Calculated properties

* fluorinated β-Ga2O3(010) with 11.6 F/nm², ligand transfer F* + Si(CH3)4 → CH3* + SiF(CH3)3, which hands CH3 to a top Ga atom (originally bonded to 3 F and 2 O), surface area of 1.37 nm² per cell: r²SCAN+rVV10 (remark: the product has a lower form; the surface is metastable, as it has a lower form) product-state length of the new C-Ga bond 1.94 angstrom
* GaN (10-10) surface, otherwise clean, reaction Al(CH3)2* → AlCH3* + CH3* (decomposition of an adsorbed fragment; the group's CH3 moves to a surface Ga atom that is three or more bonds from its site, and its Al atom bonds to a surface N atom that is two bonds from its site) at two bonded surface atoms (Ga-H and N-Al(CH3)2), A = 1.32 nm² per surface cell: r²SCAN+rVV10 C–Ga distance for the bond formed in the reaction, in the product 1.97 angstrom, Al–N distance for the bond formed in the reaction, in the product 1.88 angstrom